DFT results

Q: What does DD-PBE0 on HSE06 geometries give for the (Si_Ga–Mn_Ga) defect complex in hexagonal GaN (charge +1, spin 2, about Cs symmetry, nucleus: Ga with 4 N at 1.94 to 1.96 Å, 3.16 Å from the atom with the most spin, mean of 2 alike)?
A: The quadrupole coupling eQVzz/h of ⁶⁹Ga is 3.29 MHz and the net spin on the atom (in its Voronoi cell) is 0.010 electrons.

Q: What does GGA-PBEsol give for the band of the Hf-O stretch of OH bonded to Hf (mixed with the Hf-O stretch of O bonded to Hf and Ti; Hf-O stretch of OH bonded to Hf and Ti; one mode per cell) at the reacting site after the step Hf-O-H* + TiCl4 → Hf-O-TiCl3* + HCl (earlier: HfCl4 binds at O-H and loses Cl as HCl, then H2O replaces the grafted group's Cl with OH, releasing HCl (three times)) on Q³ α-cristobalite SiO2(101) surface (4.9 SiOH nm⁻²) (1.6 nm² cell) (remark: not checked against measurements; the product may have lower forms; less sure, as it couples to atoms that were held; rough, from few k-points)?
A: The infrared intensity (per cell, summed over both in-plane directions) is 230 km/mol.

Task: estimate the r²SCAN-D4//ωB97X-D3(BJ) result for the gas-phase ion-pair formation e⁻ + NbCl5(NCMe) → NbCl4(NCMe)⁺ + Cl⁻ + e⁻ (NCMe: acetonitrile) (remark: not checked against measurements).
Answer: thermochemical threshold energy at 0 K 6.36 eV

Task: estimate the rev-vdW-DF2 result for a PtSSe (Se-Pt-S from the bottom) on PtSe2 bilayer with both layers on AbC sites (sites lettered from the bottom, anions in capitals, strained to a common lattice) (remark: not checked against measurements; sensitive to the choice of valence shells).
Answer: interlayer spacing between the facing atomic planes 2.687 Å

Q: What does r²SCAN give for H interstitial in an amorphous In-Zn mixed oxide (In:Zn = 1:5 by moles of metal) (Fermi level at the conduction band minimum, against ½H2) (remark: a learned potential made the glass; not checked against measurements; some of its traps are shallow in r2SCAN, and may ionise in a larger cell)?
A: The standard deviation over sites of the formation energy (charge -1) is 0.34 eV.

Q: What does r²SCAN molecular dynamics give for one impact of a neutral 25 eV Ne atom on clean Si(100)-p(2×2) asymmetric-dimer surface after addition of 13.5 F/nm² (incident along the normal, on a line that passes 0.72 Å from F 1.0 Å above the top and 1.81 Å from Si 0.2 Å below the top, slab at 0 K, depths below the host's highest atom, negative above it) (remark: one trajectory, not a mean)?
A: The distance from the projectile to its nearest atom (at 0.8 fs) is 2.81 Å, the distance from the projectile to its nearest atom (at 5 fs) is 2.19 Å, the distance from the projectile to its nearest atom (at 9.3 fs) is 1.61 Å, the distance from the projectile to its nearest atom (at 13.2 fs) is 1.33 Å, the distance from the projectile to its nearest atom (at 14.4 fs) is 1.35 Å and the distance from the projectile to its nearest atom (at 20.9 fs) is 1.85 Å.

Q: What does HSE give for Al on C's site next to a vacancy of C in C [Fd-3m] (charge -1, spin 1, about D3d symmetry)?
A: The net spin on all the Al atoms is 0.04 electrons and the net spin on all the C atoms is 1.96 electrons.

Task: estimate the harmonic transition-state theory on optB88-vdW//rev-vdW-DF2 result for HCOOH* → HCOO* + H* on Mo(321) precovered with 5.4 I/nm² (1.11 nm² cell) (remark: the same calculation in rev-vdW-DF2 missed its lab check on clean surfaces' barriers; any barrier to entering the layer is left out).
Answer: log10 of the reaction probability per collision from the gas (300 °C, if the layer doesn't block it) -1.5

Q: What does r²SCAN+rVV10//rev-vdW-DF2 give for atomic H on Al–Ir-terminated IrAl(110) in the presence of 15.6 adsorbed Al per nm² (1.02 nm² cell) (remark: the same calculation in rev-vdW-DF2 missed its lab check on clean surfaces)?
A: The formation energy (against H2(g)) is -0.28 eV and the change in adsorption energy from the clean surface (positive if weaker) is 0.45 eV.

Task: estimate the transition-state theory on rev-vdW-DF2//r²SCAN+rVV10 result for the reaction PH3(g) → PH2* + H* (dissociative adsorption; PH2 goes to the Ga atom and H to the N atom) at two bonded surface atoms (bare Ga and bare N) on clean (110) face of GaAs (1.35 nm² cell) (remark: r2SCAN+rVV10 missed its lab check on barriers).
Answer: log10 of the rate of crossing the barrier in s⁻¹ (from the gas at 1 Torr, per free site, 400 °C) 0.5, log10 of the rate of crossing the barrier in s⁻¹ (from the gas at 1 Torr, per free site, 550 °C) 1.0, log10 of the rate of crossing the barrier in s⁻¹ (from the gas at 1 Torr, per free site, 700 °C) 1.3, log10 of the rate constant of crossing the barrier in s⁻¹ (from the adsorbed state, 400 °C) 6.3, log10 of the rate constant of crossing the barrier in s⁻¹ (from the adsorbed state, 550 °C) 7.4 and log10 of the rate constant of crossing the barrier in s⁻¹ (from the adsorbed state, 700 °C) 8.2

Q: What does HSE give for the V_Te defect in zinc-blende ZnTe (net spin 1 μB at charge +1 and 0 μB at charge 0) (remark: one charge is never the lowest (negative U); one vibration describes it poorly; such values missed their lab check)?
A: The effective phonon energy (charge +1, along the +1/0 configuration coordinate) is 7 meV, the Huang Rhys factor (charge 0, from the geometry of charge +1) is 70, the effective phonon energy (charge 0, along the +1/0 configuration coordinate) is 19 meV and the emission width at 0 K (electron capture at charge +1) is 0.13 eV.

Q: What does PBE0-D3(BJ)/SMD//B3LYP-D4 with 12 explicit outer waters give for the reaction [Hf(OH)2(H2O)6]²⁺ + C3H6O3 ⇌ [Hf(C3H4O3)(H2O)6]²⁺ + 2 H2O in aqueous solution (ligand, in any protonation state: L-lactate) (remark: not checked against measurements, and ωB97M-V/SMD's mean absolute error on binding constants is 2.5 log units)?
A: The log10 of the equilibrium constant at 25 °C is 9.7.